Simulation summary

At the BLYP level, the (110) surface of C1b MnPtSb (film thickness 6.6 Å) (remark: doubtful) shows a DOS near E_F (about ±0.2 eV) of 0.318 states/eV per atom and a DOS spin polarization near E_F of 49.01 %.
At the DFT-LDA level, a two-dimensional structure of 2H-TaS2 (3 layers thick) shows a DOS near E_F (about ±0.2 eV) of 0.747 states/eV per atom.
At the DFT (PBEsol) level, Zr2Fe (space group I4/mcm) shows a DOS near E_F (about ±0.2 eV) of 0.982 states/eV per atom.
According to rVV10, a sheet of VNi3Te8 (space group C2/m) (2 layers) has a DOS near E_F (about ±0.2 eV) of 0.611 states/eV per atom, a DOS spin polarization near E_F of 18.50 % and a maximum spin magnetic moment on a single atom of 1.518 Bohr magnetons.
At the DFT (r2SCAN) level, a two-dimensional structure of TaWS4 (space group Cm) (2 layers thick) shows a DOS near E_F (about ±0.2 eV) of 0.372 states/eV per atom.
According to DFT (r2SCAN), the (100) surface of TiMoN (space group I-4m2) (6.4 Å film) has a DOS near E_F (about ±0.2 eV) of 0.776 states/eV per atom.
At the vdW-DF-cx level, a (101)-cut slab of RuNiSi4 (roughly 13 Å in thickness, corresponding to a {111} face of the cubic parent) shows a DOS near E_F (about ±0.2 eV) of 0.326 states/eV per atom.
According to DFT (PBEsol), the (110) surface of CsCl-type LiAg (film thickness 13.2 Å) (remark: doubtful) has a DOS near E_F (about ±0.2 eV) of 0.310 states/eV per atom.
At the DFT (r2SCAN) level, the (0001) surface of omega-phase Ti (film thickness 14.9 Å) shows a DOS near E_F (about ±0.2 eV) of 0.833 states/eV per atom.
At the DFT (PBEsol) level, Ir2ZnSi2 (space group P-3m1) shows a DOS near E_F (about ±0.2 eV) of 0.316 states/eV per atom.
According to DFT (PBE), FeCoNi (space group Imm2) has a DOS near E_F (about ±0.2 eV) of 1.107 states/eV per atom, a mean Fermi speed of 2.477 10⁵ m/s, a DOS spin polarization near E_F of -69.31 % and a maximum spin magnetic moment on a single atom of 2.506 Bohr magnetons.
At the DFT (PBEsol) level, the (110) surface of Heusler ZrCo2Sn (space group Fm-3m) (film thickness 4.4 Å) shows a DOS near E_F (about ±0.2 eV) of 0.928 states/eV per atom and a maximum spin magnetic moment on a single atom of 0.000 Bohr magnetons.
According to DFT-LDA, the (100) surface of rutile IrO2 (film thickness 6.8 Å) has a DOS near E_F (about ±0.2 eV) of 0.720 states/eV per atom.
According to DFT (r2SCAN), a (001)-cut slab of TiAl2 (ca. 12 Å thick, outermost aluminum exchanged for germanium) has a DOS near E_F (about ±0.2 eV) of 0.475 states/eV per atom.
According to DFT-LDA, Ni3Te2 (space group P21/m) has a DOS near E_F (about ±0.2 eV) of 0.895 states/eV per atom.
At the DFT-LDA level, β-Sn (space group I41/amd) shows a DOS near E_F (about ±0.2 eV) of 0.472 states/eV per atom and a mean Fermi speed of 12.81 10⁵ m/s.
According to DFT (PBEsol), HfOTe (space group P3m1) has a DOS near E_F (about ±0.2 eV) of 0.350 states/eV per atom and a mean Fermi speed of 3.288 10⁵ m/s.
At the RPBE level, the (110) surface of Cr (space group Im-3m) (film thickness 10.1 Å) (remark: doubtful) shows a DOS near E_F (about ±0.2 eV) of 0.955 states/eV per atom.
According to DFT-LDA, the (010) surface of AgCu2Sn (space group P21/m) (film thickness 4.3 Å) has a DOS near E_F (about ±0.2 eV) of 0.520 states/eV per atom.
According to DFT (r2SCAN), the (100) surface of K2Au3 (space group Immm) (film thickness 4.8 Å) has a DOS near E_F (about ±0.2 eV) of 0.243 states/eV per atom.
According to DFT (r2SCAN), the (10-11) surface of Cu4Al (space group R-3m) (6.8 Å film) has a DOS near E_F (about ±0.2 eV) of 0.305 states/eV per atom.
According to DFT (PBEsol), CoCuSi4 (space group R-3m) has a DOS near E_F (about ±0.2 eV) of 0.274 states/eV per atom.
According to PBE+D3(BJ), a sheet of HfTaSe4 (space group C2/m) (3 layers) has a DOS near E_F (about ±0.2 eV) of 0.381 states/eV per atom.
At the DFT (PBE) level, η-AuSn4 (space group Ccce) shows a DOS near E_F (about ±0.2 eV) of 0.473 states/eV per atom.